Task: estimate the ωB97X-D3(BJ) result for the reactant complex of the gas-phase reaction CH3C(O)OH + Si(NH2)(OSiH3)3 → NH3 + Si(OSiH3)3(OC(O)(CH3)) (singlet; second reactant: a molecular model of an amino group on oxide; surface modeled: silicon oxynitride).
Answer: r(Si–O) for the bond made in the reaction 3.26 angstrom and Mayer bond index of the Si-O bond that the reaction creates 0.04

Q: What does B3LYP-D4/C-PCM give for the first activated complex in the rupture of the Si-O bond of the SiO2 model cluster SiF3-OSi(OH)2F by the combined action of HF and H3O⁺ in aqueous medium (3 further explicit waters, etchant at 1 mol/L, its parts already together, associative path; at this point: Si-F forms and H transfer)?
A: The Si–O distance to the leaving group is 1.599 angstrom, the imaginary-mode frequency νi (magnitude) is 200 cm⁻¹, the length of the forming Si–F bond is 2.237 angstrom and the attack angle relative to the bond to the leaving group is 84 °.

Task: estimate the B3LYP-D4/C-PCM result for the third transition state in the aqueous cleavage of the Si-O bond of Si(OH)2-O in the ring Si(OH)2O(Si(OH)2O)3 (a cluster model of SiO2) by HF (3 further explicit waters, etchant at 1 mol/L, associative path; at this point: H transfer).
Answer: Si–O distance to the leaving group 1.886 angstrom and imaginary-mode frequency νi (magnitude) 673 cm⁻¹

Task: estimate the B3LYP-D4/C-PCM result for the first intermediate in the aqueous cleavage of the Si-O bond of Si(OH)3-OCH3 (a cluster model of deposited SiO2) by HF2⁻ (3 further explicit waters, etchant at 1 mol/L, associative path; at this point: adduct).
Answer: Si–O distance to the leaving group 1.792 angstrom, d(Si–F) of the new bond 1.745 angstrom and angle between the newly formed bond and the leaving-group bond 178 °

Task: estimate the B3LYP-D4/C-PCM result for the fifth transition state in the aqueous cleavage of the Si-O bond of SiF3-OSi(OH)3 (a cluster model of SiO2) by H2PO4⁻ (3 further explicit waters, etchant at 1 mol/L, associative path; at this point: Si-O breaks).
Answer: Si–O distance to the leaving group 2.482 angstrom and imaginary-mode frequency νi (magnitude) 34 cm⁻¹

Task: estimate the B3LYP-D4/C-PCM result for the first activated complex in the rupture of the Si-O bond of the SiO2 model cluster Si(OSiH3)3-OSiH3 by the combined action of HF and H3O⁺ in aqueous medium (3 further explicit waters, etchant at 1 mol/L, its parts already together, associative path; at this point: Si-F forms and 2 H transfers).
Answer: Si–O distance to the leaving group 1.718 angstrom, imaginary-mode frequency νi (magnitude) 187 cm⁻¹, length of the forming Si–F bond 2.125 angstrom and attack angle relative to the bond to the leaving group 179 °

Task: estimate the B3LYP-D4/C-PCM result for the second transition state in the aqueous cleavage of the Si-O bond of Si(OSiH3)3-OH (a cluster model of SiO2) by HO2⁻ (keeping its O-O bond) (3 further explicit waters, etchant at 1 mol/L, associative path; at this point: Si-O breaks and H transfer).
Answer: Si–O distance to the leaving group 2.171 angstrom and imaginary-mode frequency νi (magnitude) 114 cm⁻¹

Task: estimate the B3LYP-D4/C-PCM result for the first intermediate in the aqueous cleavage of the Si-O bond of Si(OH)3-OSiH3 (a cluster model of SiO2) by water (3 further explicit waters, in pure water, associative path; at this point: adduct).
Answer: Si–O distance to the leaving group 1.696 angstrom